Calculated properties

the reaction Ni(CH2CHCH)(Cp)* → Ni(Cp)* + CH2CHCH* on Al-terminated NiAl(100) by RPBE//rev-vdW-DF2 (remark: an earlier saddle may be higher) → activation barrier from the adsorbed reactant 0.22 eV
thermal ALD of Ni onto the Ni(111) surface, Ni(CH2CHCH2)Cp pulse, then O2 pulse, then NH3 pulse, doses: 10 Pa for 2 s then 100 Pa for 10 s then 100 Pa for 10 s, with 5 s purges by a mean-field microkinetic model on rev-vdW-DF2 (worse than guessing on published processes) (remark: this model missed its lab check; may miss an oxide, with no Hubbard U; the model has no sink for the precursor's carbon, so any that stays limits growth; saturation is unsure, as dense layers rebuild the surface; self-limited growth) → net Ni growth per cycle (300 °C) 2.6 atoms/nm², net Ni growth per cycle (400 °C) 2.8 atoms/nm²
bond cleavage in adsorbed CH3CH2CH yielding CH3CH2C* + H* on the Mo/Si termination of tetragonal MoSi2(110) by harmonic transition-state theory on r2SCAN+rVV10//rev-vdW-DF2 (remark: the same calculation in rev-vdW-DF2 missed its lab check on barriers) → log10 of the forward rate constant in s⁻¹ (200 °C) 11.9, log10 of the forward rate constant in s⁻¹ (300 °C) 12.2, log10 of the forward rate constant in s⁻¹ (400 °C) 12.4, log10 of the backward rate constant in s⁻¹ (300 °C, per site at unit coverages) 7.2
zinc-blende InP in F-43m, no. 216, Si_{In}-Mg_{In} pair, charge 0, Cs symmetry, local vibrational mode: the 12th highest of 12 found about its light atoms, in a phonon gap by r2SCAN (remark: further local modes may be missing) → share of the mode's kinetic energy (on the defect's Mg) 0.27, share of the mode's kinetic energy (on a P 2.54 Å from the defect's Mg) 0.08, share of the mode's kinetic energy (on the defect's Si) 0.08, share of the mode's kinetic energy (on a P 2.51 Å from the defect's Mg, the higher in share of 2 such) 0.06, share of the mode's kinetic energy (on a P 2.31 Å from the defect's Si) 0.05, share of the mode's kinetic energy (on a P 2.32 Å from the defect's Si) 0.03
one N atom on free-standing graphene with a divacancy whose 4 rim atoms each carry one H by rev-vdW-DF2 on r2SCAN+rVV10 geometries (remark: barely checked against measurements; a lower state that displaces an atom of the sheet isn't counted) → binding energy (at its deepest site, against the free atom, positive if bound) 1.91 eV, energy relative to ½ N2 (at its deepest site) 3.21 eV, energy relative to an adatom on the pristine sheet (at its deepest site) -1.13 eV
reaction HCOOH* → HCOO* + H* on Ir(211) precovered with 1.6 hfac per nm², 1.82 nm² cell, hfac: hexafluoroacetylacetonate by harmonic transition-state theory on optB88-vdW//rev-vdW-DF2 (remark: the same calculation in rev-vdW-DF2 missed its lab check on clean surfaces' barriers; any barrier to entering the layer is left out) → log10 of the reaction probability per collision from the gas (300 °C, if the layer doesn't block it) 0.0
CCHCHCC* dissociation to CHCC* + CHC* on Mo5Si3(110)-Si by harmonic transition-state theory on rev-vdW-DF2 (remark: this method missed its lab check on barriers) → log10 of the forward rate constant in s⁻¹ (200 °C) -5.6, log10 of the forward rate constant in s⁻¹ (300 °C) -2.3, log10 of the forward rate constant in s⁻¹ (400 °C) 0.0, log10 of the backward rate constant in s⁻¹ (300 °C, per site at unit coverages) 2.2
germanium dangling bond back-bonded to three germanium atoms near the interface of GeO2 with Ge(001), 0.9 Å into the Ge from interface 1, total charge 0, reaction: Ge-H + NH3 → Ge-NH2 + H2 by r2SCAN (remark: one path at one site in one model; a route with other bond changes is lower; an end point may not be fully relaxed; not checked against measurements) → forward barrier 1.84 eV, reverse barrier 1.61 eV
monoclinic HfO2, Zr_{Hf}-N_{O} pair, charge -1, on the O site with 4 Hf at 2.14 to 2.25 Å, atom: Hf with 6 O at 2.06 to 2.26 Å and 1 N at 2.12 Å, 2.1 Å from the defect by r2SCAN ΔSCF (remark: such values missed their lab check, which had only other elements; the frozen core may make Hf's shifts 10 to 20% too large) → core-level Hf 4f binding-energy shift (relative to the perfect crystal) -0.64 eV, initial-state part of the Hf 4f shift (relative to the perfect crystal) -0.53 eV, final-state (screening) part of the Hf 4f shift (relative to the perfect crystal) -0.11 eV
beta-Si3N4, H_{i}-V_{N} pair, on N bonded to 3 Si at 1.74 Å on average, magnetization 1 μB per cell at charge -1 and 0 μB per cell at charge -2, not the lowest-energy form at charge -2 by r2SCAN (remark: one charge is never the lowest (negative U)) → mass-weighted displacement ΔQ between the charge states (-1/-2) 1.68 amu^½ Å, largest displacement of an atom between the charge states (-1/-2) 0.17 Å
C-type Sc2O3, point defect Mg_{Sc}, on Sc bonded to 6 O at 2.12 Å on average, magnetization 1 μB per cell at charge 0 and 0 μB per cell at charge -1, not the lowest-energy form at charge 0 by DD-r2SCAN (remark: the same atoms are lower as another defect) → mass-weighted displacement ΔQ between the charge states (0/-1) 2.19 amu^½ Å, largest displacement of an atom between the charge states (0/-1) 0.22 Å
isolated P adatom on the bare AlN(10-10) surface by transition-state theory on r2SCAN+rVV10 (remark: this method missed its lab check on barriers; the search for paths was incomplete; assumes that the spin changes freely along the path) → rate per path of hopping in the easiest direction (25 °C) 4.2e-10 s⁻¹, rate per path of hopping in the easiest direction (100 °C) 1.2e-05 s⁻¹, rate per path of hopping in the easiest direction (250 °C) 1.5 s⁻¹, rate per path of hopping in the easiest direction (400 °C) 1000 s⁻¹
sapphire (Al2O3), point defect Fe_{i}, spin magnetic moments of 1 and 2 μB in charge states -1 and -2, respectively by HISS (remark: one charge is never the lowest (negative U); the spin is unsure; this method missed its lab check) → transition level above valence band (-1/-2) 7.91 eV, transition level below conduction band (-1/-2) 1.54 eV
amorphous GaZnO_x (Ga/Zn = 5/1), Ga atom (bonded to 4 O; 3.26 Å from the defect) at an O vacancy (charge 0; the missing O was bonded to 3 Ga; nearest metals Ga at 1.4 Å, Ga at 1.6 Å, Ga at 2.6 Å, Ga at 3.3 Å and Ga at 3.3 Å) by r2SCAN (remark: such values missed their lab check; a learned potential made the glass; includes a lasting rearrangement of the glass) → quadrupole coupling C_Q of ⁷¹Ga 25.5 MHz, field-gradient asymmetry η 0.62
In in place of one Si atom 2.6 Å below the Si/Ti-terminated Ti5Si3(0001) surface by rev-vdW-DF2 → height of In above the clean surface's top atoms -2.53 Å, displacement of In from the lattice site 0.05 Å, distance from In to the nearest Ti 2.69 Å, distance from In to the nearest Si 2.99 Å, Bader charge of In -1.23 e, largest displacement of a host atom 0.19 Å
NiCp adsorbed on Si-terminated NiSi2(111) precovered with 15.6 Si per nm², 1.15 nm² cell by rev-vdW-DF2 → net Bader charge on the adsorbate -0.84 e, work function change on adsorption -0.50 eV, highest harmonic wavenumber of the adsorbate 3130 cm-1
a-HfOF2, reaction Hf* + F* + Ga(NMe2)3(g) → Hf(NMe2)* + GaF(NMe2)2(g) at a top Hf atom (originally bonded to 6 F), 1.39 nm² surface cell by RPBE//r2SCAN+rVV10 (remark: not checked against measurements; one site of one small amorphous model) → reaction energy of the ligand's uptake 0.85 eV
bare Ru(0001), band of the antisymmetric deformation of CH3 bonded to Si (mixed with the antisymmetric deformation of CH3 bonded to Ru and Si; 2 modes per cell) at the reacting site after the step SiHMe3 → SiMe3* + H*, 1.0 nm² cell by r2SCAN+rVV10 (remark: not checked against measurements; the product may have lower forms) → infrared intensity (per cell, field normal to the surface) 0.5 km/mol
bare rutile GeO2(110), ordered monolayer of the phosphonic acid C4H11O3P (R-PO(OH)2 → RPO3H* + H*, R = butyl, H* on a surface anion), 3.74 molecules per nm², 2 per cell by rev-vdW-DF2 (remark: this kind of calculation missed its lab check; sensitive to the slab's thickness; such tilts were far too large; a proton has passed between the heads, so the equation gives their average form) → mean tilt of the tails from the surface normal 33.5 degrees
Si0.5Ge0.5(100) fully covered by OH–Si–Ge–H dimers, with the adsorbates on alternating sides of the row, etch step (*GeH)(*Si)2Si(OH) + HF(g) + H2O(g) → (*Si)2SiF(OH) + *GeH2 + H2O(g) (HF breaking the Si-Ge dimer bond, with H2O as the proton's relay), initial coordination shell of Si: O at 1.66 Å, two Si at 2.35 and 2.36 Å, Ge at 2.47 Å, rupture of the 2.47 Å bond, supercell area 1.22 nm² by transition-state theory on RPBE//r2SCAN+rVV10 (remark: r2SCAN+rVV10 missed its lab check on barriers; one random arrangement of the alloy; this method's largest rise lies between other states) → log10 of the rate constant of crossing the barrier in s⁻¹ (from the adsorbed state, 25 °C) -5.8, log10 of the rate constant of crossing the barrier in s⁻¹ (from the adsorbed state, 250 °C) 1.2, log10 of the rate constant of crossing the barrier in s⁻¹ (from the adsorbed state, 600 °C) 4.9
Al3Sc in Pm-3m, randomly placed Cl atoms on Al sites, 5.8 per 100 lattice sites, or 8% of the Al sites by PBEsol (remark: many defects may have changed form on relaxing) → typical distance from Cl to the nearest Cl 3.54 Å, typical distance from Cl to the nearest Sc 2.63 Å, typical distance from Cl to the nearest Al 2.60 Å, typical distance from Sc to the nearest Sc 4.05 Å, typical distance from Sc to the nearest Al 2.85 Å, typical distance from Al to the nearest Al 2.80 Å
IrSi in Pnma, no. 62, P_{i} migration, kick-out ground state P_Si, highest-energy saddle point along [010], nearest neighbours of P: 5 Ir, 3 Si, Si host atoms displaced from lattice positions by r2SCAN → vibrational energy ħω of P in the fixed host (lower of two modes across the path) 42 meV, vibrational energy ħω of P in the fixed host (higher of two modes across the path) 50 meV
amorphous InZnO_x (In/Zn = 1/1), O atom (bonded to 2 In and 2 Zn; 3.43 Å from the defect) at interstitial H (charge -1; as H on metal; nearest metals Zn at 1.7 Å, Zn at 1.7 Å, Zn at 2.1 Å, In at 3.4 Å and Zn at 3.5 Å) by LAK on r2SCAN geometries (remark: such values missed their lab check; a learned potential made the glass; usually not the lowest form at this charge; includes a lasting rearrangement of the glass) → quadrupole coupling C_Q of ¹⁷O -2.43 MHz
cubic BAs in F-43m, no. 216, V_{B}-C_{As} pair, charge -1, C3v symmetry, atom: the defect's C, with 3 B as neighbours by r2SCAN (remark: the ground state's spin is unsure; another spin is lower in r2SCAN) → single-atom (Einstein) wavenumber (stiffest axis, with all other atoms held) 724 cm-1, single-atom (Einstein) wavenumber (middle axis, with all other atoms held) 723 cm-1, single-atom (Einstein) wavenumber (softest axis, with all other atoms held) 489 cm-1
one additional Rh atom in a low-density amorphous SiO2 network, net charge 0, mean of per-cell minimum-energy sites by r2SCAN (remark: not checked against measurements; the glass is a bond-switching model) → solution energy (against bulk Rh) 3.83 eV, solution energy (against a free Rh atom) -1.58 eV
RuCl2* → RuCl* + Cl* on Al/Ru-terminated RuAl(110) by rev-vdW-DF2 (remark: the barrier may be too low, as DFT didn't follow the whole path) → Ru-Cl distance in the transition state (breaking bond) 3.33 Å, magnitude of the transition state's imaginary frequency (rigid slab) 30 cm-1, net Bader charge on the adsorbate in the transition state -1.23 e, zero-point correction to the forward barrier -0.01 eV
α-cristobalite SiO2(101) with single silanols (one OH per surface Si) at 4.9 per nm², reaction O-WF5* + N2H4 → O-WF4(NHNH2)* + HF (co-reactant's ligand exchange; following O-H* + WF6 → O-WF5* + HF; the grafted W is bonded to one O of the surface), 1.63 nm² surface cell by transition-state theory on ωB97M-V//r2SCAN+rVV10 (remark: r2SCAN+rVV10 missed its lab check on barriers; a higher saddle may lie on the way; a lower path may exist) → log10 of the rate constant of crossing the barrier in s⁻¹ (from the adsorbed state, 300 °C) 0.0, log10 of the rate constant of crossing the barrier in s⁻¹ (from the adsorbed state, 400 °C) 1.6
the third transition state in the aqueous cleavage of the Ge-O bond of Ge(OGeH3)2(OH)-OGeH3 (a cluster model of GeO2) by H2O2 (keeping its O-O bond), 3 further explicit waters, etchant at 1 mol/L, associative path; at this point: Ge-O breaks by B3LYP-D4/C-PCM → Ge-O distance (bond to the leaving group) 3.468 Å, magnitude of the imaginary frequency 35 cm-1
the aqueous cleavage of the Si-H bond of SiH(SiH3)2-H (a cluster model of silicon) by HF, 2 further explicit waters, etchant at 1 mol/L, associative path by PBE0-D3(BJ)/SMD//B3LYP-D4 (remark: this method missed its lab check; the change with temperature is unreliable) → log10 of the Eyring rate per bond in s⁻¹ (80 °C, 1 mol/L of etchant) -5.6
rutile SnO2 in P42/mnm, Pt on Sn's site, net spin 1 μB at charge +1 and 0 μB at charge 0 by HISS + one-dimensional multiphonon theory with HSE06 coupling (remark: such values missed their lab check badly, and real capture can be far faster) → direct multiphonon capture cross-section at 300 K (hole capture at charge 0) 6.6e-15 cm²
H-Ge(110) surface with each top Ge atom singly terminated, etch step (*Ge)(*GeH)2Ge(OCH3) + HF(g) → (*Ge)(*GeH)GeF(OCH3) + *GeH2 (HF breaking the Ge-Ge chain bond), 1.36 nm² surface cell by HSE06-D3(BJ)//r2SCAN+rVV10 (remark: r2SCAN+rVV10 missed its lab check on barriers) → activation barrier (from the adsorbed state) 2.37 eV, transition-state energy (relative to the separated reactants) 1.91 eV, reverse barrier 1.20 eV
MoN in Pnma, no. 62, vacancy-assisted gold migration, on the Mo site, paired with a V_Mo, axes b < c < a by optB86b-vdW on r2SCAN geometries (remark: the same calculation in r2SCAN missed its lab check; the perfect host can distort, which makes this less sure; a structure wasn't relaxed in its final electronic state) → activation energy of diffusion at a fixed vacancy concentration 2.31 eV